Computed values

CdZn4Se5 in P3m1 by r²SCAN → ΔHf -0.81 eV per atom